Within r2SCAN molecular dynamics, the recoil ejection of SiH3 from the surface of pristine Si(100) in the p(2×2) buckled-dimer reconstruction after an uptake of 13.5 H atoms nm⁻² (3.858 eV of recoil energy imparted along the outward normal to the entire SiH$_3$ moiety, attached via 1 Si–Si bond with its Si lying 0.90 Å beneath the topmost atom, 1.18 nm² simulation cell, 0 K, single run) is found to have a magnetization integrated over the atomic spheres of the SiH$_3$ at 10.62 fs of 0.00 μ_B, a magnetization integrated over the atomic spheres of the SiH$_3$ at 23.44 fs of 0.00 μ_B, a magnetization integrated over the atomic spheres of the SiH$_3$ at 38.84 fs of 0.00 μ_B, a magnetization integrated over the atomic spheres of the SiH$_3$ at 63.04 fs of 0.24 μ_B and a magnetization integrated over the atomic spheres of the SiH$_3$ at 96.04 fs of 0.31 μ_B.